Calculated properties

Task: estimate the r2SCAN result for the (001) surface of Tm3Pd3Ga8 [Immm].
Answer: r²SCAN adsorption energy E_ads of molecularly adsorbed H2 -0.22 eV

Q: What does r2SCAN give for the (001) surface of Ba2Ca2Cu3O8 [I4/mmm]?
A: The r²SCAN adsorption energy E_ads of molecularly adsorbed H2 is -0.08 eV.

Q: What does r2SCAN give for a (001)-oriented surface of Ru2ScSi2 [I4/mmm, tetragonal]?
A: The r²SCAN adsorption energy E_ads of molecularly adsorbed H2 is -0.20 eV.

Task: estimate the r2SCAN result for a (120)-oriented surface of copper indium disulfide (CuInS2) [Pna21, orthorhombic].
Answer: r²SCAN adsorption energy E_ads of molecularly adsorbed H2 -0.07 eV

Q: What does r2SCAN give for a (100)-oriented surface of rock-salt cerium monocarbide?
A: The r²SCAN adsorption energy E_ads of molecularly adsorbed H2 is -0.09 eV.

Q: What does r2SCAN give for a (001)-oriented surface of Nb2KO5 [Pnma, orthorhombic]?
A: The r²SCAN adsorption energy E_ads of molecularly adsorbed H2 is -0.08 eV.

Task: estimate the r2SCAN result for a (310)-oriented surface of Zn5Ba4As4O3 [Pmna, orthorhombic].
Answer: r²SCAN adsorption energy E_ads of molecularly adsorbed H2 -0.10 eV

Task: estimate the r2SCAN result for the (101) surface of Sr5LaV2O7N3 [P21].
Answer: r²SCAN adsorption energy E_ads of molecularly adsorbed H2 -0.18 eV